First-principles data

With rMS-RPBEl, we obtain for a 2D form of MgTe in R-3m, no. 166 (2L) an electron affinity of 2.8 eV.

With PBEsol, we obtain for the elpasolite-type AlNaCs$_2$F$_6$ (110) surface (thickness t = 6.1 Å) an electron affinity of 1.6 eV.

With HISS, we obtain for the (10-10) surface of Cs2SrMnBr6 in P-3m1 (13.3 Å film) an electron affinity of 1.5 eV.

Calculations on the (010) surface of CaPb2Te3 in Immm (16.0 Å film) with HSE12 yield an electron affinity of 3.2 eV.